At the r2SCANh level, trigonal Mg<sub>7</sub>CdZn<sub>4</sub>O<sub>12</sub> (P3m1) shows a computed band-gap energy (incl. SOC) of 3.82 eV, a mass density of 5.24 g/cm^3 and a ΔE vs. competing phases of 67 meV per atom.
At the r2SCAN level, an orthorhombic FeCo<sub>5</sub>(010) slab (Cmmm) shows a surface energy per unit area of 2.60 J/m^2.
At the r2SCAN level, cubic Sc<sub>4</sub>Sb<sub>3</sub> (I-43d) shows an elastic shear modulus of 40 GPa and a Young's modulus of elasticity of 102 GPa.
According to r2SCAN, tetragonal FeCo<sub>4</sub> (I4/m) has an elastic shear modulus of 109 GPa and a Young's modulus of elasticity of 278 GPa.
According to r2SCAN, cubic TaPt<sub>6</sub>Zn (Fm-3m) (face: (1 0 0)) has a weighted surface energy of the Wulff shape of 2.04 J/m^2, a Wulff shape flatness of 1, an elongation of the equilibrium morphology of 1, a sphericity of the Wulff shape of 0.94, an E<sub>f</sub> of a 5 nm nanoparticle of -0.349 eV/atom and a relative area of the {100} form in the equilibrium morphology of 6 %.
At the r2SCAN level, monoclinic Sr<sub>3</sub>B<sub>6</sub>O<sub>11</sub>F<sub>2</sub> (P2<sub>1</sub>) shows a formation energy of -3.05 eV/atom.
At the r2SCAN level, a hexagonal CaZnSi(0001) slab (P6<sub>3</sub>/mmc) shows a surface energy per unit area of 1.04 J/m^2.
According to a learned potential (on structures that it relaxed and DFT didn't), orthorhombic lanthanum indate (Pnma) (ion: H, by: interstitial, directions: 3) has a MLIP hydrogen interstitial migration energy for three-dimensional diffusion of 0.617 eV.